DFT results

| Compound | Space group | System | Functional | Remark | Result |
|---|---|---|---|---|---|
| rutile titanium dioxide | P4_2/mnm | substitutional K impurity at the Ti site | DD-RSH-CAM | - | closest potassium–oxygen distance, charge state +1 2.28 Å; off-center distance of the K dopant, charge state +1 1.13 Å; closest potassium–oxygen distance, charge state -1 2.31 Å; off-center distance of the K dopant, charge state -1 0.59 Å; closest potassium–oxygen distance, charge state -3 2.28 Å; off-center distance of the K dopant, charge state -3 0.10 Å |
| polar orthorhombic (Pca21) HfO2 with Nd on 12.5% of the cation sites and compensating vacancies on 3.12% of the O sites | - | stress-free, one quasi-random Hf28Nd4O62 cell, single domain, axis 1 the long one and 3 along the polarization as counted from fluorite | DFT-PBEsol | not checked against measurements; the polar phase is strongly distorted | elastic stiffness coefficient c11 (Voigt notation) 302 GPa; elastic stiffness coefficient c22 (Voigt notation) 387 GPa; elastic stiffness coefficient c33 (Voigt notation) 374 GPa; elastic stiffness coefficient c23 (Voigt notation) 134 GPa; elastic stiffness coefficient c13 (Voigt notation) 93 GPa; elastic stiffness coefficient c12 (Voigt notation) 126 GPa |
| hydroxylated ZrO2(-111) in the monoclinic phase, with 4.5 bridging OH/nm² | - | reaction O-[C5H13O2Si]* + Ru(EtCp)2 → O-Ru(EtCp)* + [C5H13O2Si]EtCp* (Ru(EtCp)2 = bis(ethylcyclopentadienyl)ruthenium) at a full inhibitor layer of trimethoxy(propyl)silane (bound by Si(nPr)(OMe)3 + H* → SiC5H13O2* + CH4O; 2.3 per nm²), less one molecule per cell,, 1.33 nm² cell, gas at 10 Pa | transition-state theory on rev-vdW-DF2//r²SCAN+rVV10 | not checked against measurements; with estimated vibrations | base-10 logarithm of the unimolecular rate constant from the adsorbed state in s⁻¹ at 250 °C -23.7 |
| the reaction CCO* → CO* + C* on W(110) | - | - | optB88-vdW//rev-vdW-DF2 | not checked against measurements | surface reaction energy ΔE, each adsorbate in its own cell -0.26 eV |
| α-quartz SiO2(0001) with 9.7 F per nm² | - | surface F atom (bonded to Si; level with the surface's top heavy atom; one of 7 alike) | r²SCAN+rVV10 | - | F–Si bond length 1.56 Å |
| ScAl7N8 | Cm | P on Al's site, an ordered alloy, on the 2a site with 4 N neighbours at a mean 1.91 Å, with the pure elements as reservoirs | r²SCAN with HSE06 band edges | not checked against measurements | formation energy with the Fermi level at midgap 3.05 eV; stable charge state q at midgap EF 2 e |
| reaction BF2I(g) → BFI(g) + F(g) | - | - | PBE0-D3(BJ)//ωB97X-D3(BJ) | not checked against measurements | BDE(0 K) 6.92 eV |
| interstitial-type O defect near the boundary of non-crystalline Al2O3 on non-crystalline InGaZn4O7 | - | 7.0 Å into the amorphous InGaZn4O7 from interface 2, bonded to 1 In + 3 Zn at charge +2, bonded to 1 Ga + 2 In + 1 Zn at charge -2 | DFT-HSE06 | one site in one model; a metastable level; the glass itself may hold the carrier; the defect moves or rebonds away from this site; this method missed its lab check | trap energy ET − EV for the 0/-1 transition, with respect to the a-InGaZn4O7 valence band 1.95 eV; (0/-1) charge transition level below the CBM of amorphous InGaZn4O7 0.52 eV; trap energy ET − EV for the 0/-1 transition, with respect to the a-Al2O3 valence band 2.25 eV; (0/-1) charge transition level below the CBM of amorphous Al2O3 3.19 eV |
| fcc gold | - | vacancy–Pd complex (V_Au–Pd_Au), in the lowest form on its migration path | DFT-r2SCAN | a rival form or path lies close; the same calculation in PBEsol missed its lab check | relaxation volume -11.1 Å3 |
| Co | P63/mmc | randomly placed interstitial N atoms, 6.2 per 100 lattice sites, begun with parallel moments | DFT-PBEsol | - | r.m.s. atomic displacement √⟨u²⟩ relative to the lattice sites 0.07 Å; largest principal strain against the perfect crystal at equal volume (in any cell, uncertain by up to 2 points) 0.1 %; average number of cobalt atoms coordinating an interstitial 6 |
| a-InGaZnO4 | - | O atom (bonded to 2 In and 2 Zn; 2.82 Å from the defect) at an O vacancy (charge 0; the missing O was bonded to 1 In, 1 Ga and 2 Zn; nearest metals In at 1.7 Å, Zn at 1.9 Å, Zn at 2.1 Å, Ga at 2.6 Å and In at 3.3 Å) | DFT-r2SCAN | such values missed their lab check; a learned potential made the glass | ¹⁷O quadrupole coupling constant (C_Q) 3.76 MHz; asymmetry parameter of the nuclear quadrupole interaction 0.19 |
| Cu2O(100) with 5.6 bridging OH/nm² (model of native copper oxide) | - | H2 adsorbed on a full inhibitor layer of 3-hexyne (bound by hexyne + H* → C6H11*; 2.8 per nm²), 1.43 nm² cell | transition-state theory on optB88-vdW//r²SCAN+rVV10 | r2SCAN+rVV10 missed its lab check on layers' densities and losses | common logarithm of k_des in s⁻¹ for the molecularly adsorbed species leaving intact at 350 °C 13.0; common logarithm of k_des in s⁻¹ for the molecularly adsorbed species leaving intact at 450 °C 13.0 |
| transition structure for the gas-phase conversion of WF6 and HOSiH2OSiH2OH into W(OSiH2OSiH2OH)F5 and HF | - | singlet path; path: proton relay through the neighboring OH; second reactant: a molecular model of a pair of neighbouring silanols; surface modeled: silica | ωB97X-D3(BJ) | - | magnitude of the imaginary vibrational frequency 323 1/cm; q_Hirshfeld (first reactant fragment) -0.25 e |
| intermediate of the gas-phase oxidative addition Ru(Me-amd)2(CO) + H2 → RuH2(Me-amd)2(CO) | - | singlet, with both the old and the new bonds; Me-amd: N,N'-dimethylacetamidinate | PW6B95-D3(BJ)//ωB97X-D3(BJ) | not checked against measurements | enthalpy minus the summed enthalpies of the isolated reactants, all at 298 K -51.2 kJ mol⁻¹ |
| an isolated pair of neutral Si and Rh atoms | - | lowest electronic state found, head-on collision, by centre-of-mass energy | scalar-relativistic r²SCAN | not checked against measurements | minimum interatomic separation R_min in a collision at 1000 eV 0.528 Å; minimum interatomic separation R_min in a collision at 3000 eV 0.358 Å |
| isolated neutral H–Al atom pair | - | lowest electronic state found, classical scattering by the repulsive part of the potential, by centre-of-mass energy | scalar-relativistic CCSD(T) | not checked against measurements | transport cross section at 100 eV 0.642 Å²; transport cross section at 300 eV 0.226 Å²; transport cross section at 1000 eV 0.0631 Å² |